1. Fm-3m PbS(100) on P63mc AlN(10-10): r2SCAN+rVV10 work of separation (WoS) 1.00 J/m^2, shortest interatomic distance across the interface 2.36 angstrom, interface dipole potential -0.337 eV
2. In0.3125Al0.6875As0.1875Sb0.8125/In0.1875Ga0.8125Sb on InAs(001): HSE06 + SOC electron barrier from In0.3125Al0.6875As0.1875Sb0.8125 into In0.1875Ga0.8125Sb -0.510 eV, hole barrier from In0.3125Al0.6875As0.1875Sb0.8125 into In0.1875Ga0.8125Sb -0.389 eV, calculated band gap Eg of In0.3125Al0.6875As0.1875Sb0.8125 1.34 eV, calculated band gap Eg of In0.1875Ga0.8125Sb 0.439 eV
3. AuSc/a-Al2O3 interface: r²SCAN (remark: a learned potential made the glass) workfunction of the detached gate metal 3.19 eV, work per unit area to separate the interface without relaxation 2.61 J/m^2
4. film of ZnSe(110) on Li2S(110): r2SCAN+rVV10 work of separation (WoS) 1.10 J/m^2, shortest interatomic distance across the interface 2.39 angstrom, interface dipole potential 1.27 eV
5. WSe2(0001) with a MgB4(100) overlayer: r2SCAN+rVV10 with HSE06 band edges hole barrier from MgB4 into WSe2 1.78 eV, electron barrier from WSe2 into MgB4 1.03 eV
6. Fe8Co2Ga (C2/m, no. 12): r²SCAN shear elastic modulus 88 GPa, Young's modulus of elasticity 225 GPa
7. Ni5O6 (C2/m, no. 12): r²SCAN D_calc 6.21 g/cc, signed distance to the hull of all other phases (positive above) 44 meV/atom, cohesive energy 4.77 eV/atom
8. film of Ba2CaWO6(110) on SrS(100): r2SCAN+rVV10 work of separation (WoS) 1.34 J/m^2, shortest interatomic distance across the interface 2.54 angstrom, interface dipole potential -0.722 eV
9. P42/mnm SnO2(100) on R-3m Ba3V2O8(01-12): r2SCAN+rVV10 with HSE06 band edges hole barrier from SnO2 into Ba3V2O8 -0.810 eV, electron barrier from Ba3V2O8 into SnO2 -3.30 eV
10. film of CuSbS2(001) on SrZn2As2(0001): r2SCAN+rVV10 work of separation (WoS) 0.593 J/m^2, shortest interatomic distance across the interface 2.49 angstrom, interface dipole potential -0.558 eV
11. film of NiGe(101) on K2O(111): r2SCAN+rVV10 shortest interatomic distance across the interface 3.27 angstrom, interface dipole potential 2.88 eV
12. ZrMoP (P-62m): r²SCAN magnetization M 0.00 μB/atom